DFT results

orthorhombic TaTiCo6 [Pmm2], biaxially strained by +1% in the (001) plane
functional: DFT-PBEsol
cell volume per atom: 11.6 Å3/atom

hexagonal Y2SnN [P63/mmc]
functional: PET-MAD-S 1.6 (machine-learned potential)
cell volume per atom: 20.7 Å3/atom

cubic CoCu7 [Fm-3m]
functional: DFT-PBEsol
remark: not the ground state
c44: 98.63 GPa
max. atomic spin moment m_s: 1.017 Bohr magnetons
Poisson's ratio ν_H in the Hill approximation: 0.337
longitudinal sound velocity v_l (polycrystalline): 5.235 km s⁻¹
polycrystalline transverse sound velocity: 2.594 km s⁻¹
θ_D from the mean sound velocity: 387.6 K

trigonal Pu2O2Te [P-3m1]
functional: DFT-HSE06
magnetic moment per atom: 2.00 μ_B/atom